According to HSE06, a complex of a substitutional hafnium impurity at the aluminum site and a substitutional hafnium impurity at the aluminum site in α-Al2O3 (R-3c, #167) (remark: some electrons of Hf_Al–Hf_Al(-3) may be the host's own; shallow levels aren't counted) has a lowest stable charge of -3 e.
According to HSE06, a complex of a substitutional gallium impurity at the hafnium site and a substitutional gallium impurity at the hafnium site in HfZrO4 (Pc, #7) (atomically ordered alloy) (remark: some electrons of Ga_Hf–Ga_Hf(-4) may be the host's own; shallow levels aren't counted) has a lowest stable charge of -4 e.
At the HSE06 level, a substitutional aluminum impurity at the zirconium site in monoclinic ZrO2 (remark: shallow levels aren't counted) shows a lowest stable charge of -1 e.
At the HSE06 level, a complex of a tungsten vacancy and a substitutional tantalum impurity at the tungsten site in 2H-WS2 (P63/mmc, #194) (remark: Ta_W–v_W(-3) may not be converged; shallow levels aren't counted) shows a lowest stable charge of -3 e.
At the HSE06 level, a complex of a substitutional silicon impurity at the hafnium site and a substitutional lanthanum impurity at the hafnium site in monoclinic HfO2 (remark: some electrons of La_Hf–Si_Hf(-3) may be the host's own; shallow levels aren't counted) shows a lowest stable charge of -3 e.
At the HSE06 level, a complex of a substitutional tungsten impurity at the indium site and a substitutional hafnium impurity at the indium site in InGaZnO4 (P2/m, #10) (atomically ordered alloy) (remark: shallow levels aren't counted) shows a lowest stable charge of 2 e.
According to HSE06, a complex of a substitutional boron impurity at the silicon site and a substitutional boron impurity at the silicon site in zircon-type HfSiO4 (remark: shallow levels aren't counted) has a lowest stable charge of -2 e.
According to HSE06, a complex of a gallium vacancy and a substitutional aluminum impurity at the gallium site in monoclinic Ga2O3 (remark: Al_Ga–v_Ga can rearrange into a lower defect; shallow levels aren't counted) has a lowest stable charge of -3 e.